r2SCAN+rVV10 predicts that K₆IBr₅ (space group C2/m) has a rms displacement at 298 K (Br, a) of 0.166 Å, a rms displacement at 298 K (Br, b) of 0.166 Å and a rms displacement at 298 K (Br, c) of 0.166 Å.

r²SCAN predicts that low-temperature monoclinic BiPO₄ has a rms displacement at 298 K (O, a) of 0.093 Å, a rms displacement at 298 K (O, b) of 0.097 Å and a rms displacement at 298 K (O, c) of 0.096 Å.